Q: What does LDA on r2SCAN+rVV10 geometries give for a free-standing (111) film of 5 cation layers cut from rhombohedral (R3) HfO2 (indexed on a 5.1 × 5.1 × 5.1 Å cell, with 2 H2O taken up on each face per 44 Å² cell, faces named by its polarization as cut) (remark: the same calculation in r2SCAN+rVV10 missed its lab check; the film left that phase as it relaxed, and what it became depends on the search; rough, as the bare film leaves this phase)?
A: The energy change from the bare film (per H2O taken up, negative if favorable) is -1.632 eV.

Task: estimate the LDA on r2SCAN+rVV10 geometries result for a free-standing (001) film of 6 cation layers cut from polar orthorhombic (Pca21) ZrO2 (polar axis c, 1×2 cell, with 1 × (F⁻ added on the positive face and O replaced by F on the negative face) per 53 Å² cell) (remark: not checked against measurements; includes the effect of the field from its faces' net charge; rough, as the bare film leaves this phase).
Answer: energy change from the bare film (per pair of charges put on the faces, taking up HF and giving off H2O, negative if favorable) -2.926 eV

Q: What does PBEsol on r2SCAN+rVV10 geometries give for a free-standing (001) film of 6 cation layers cut from polar orthorhombic (Pca21) Hf0.5Zr0.5O2 (polar axis c, Hf and Zr in alternate planes, with 1 H2O taken up on each face per 26 Å² cell, faces named by its polarization as cut) (remark: the same calculation in r2SCAN+rVV10 missed its lab check; the film left that phase as it relaxed, and what it became depends on the search; rough, as the bare film leaves this phase)?
A: The energy change from the bare film (per H2O taken up, negative if favorable) is -1.757 eV.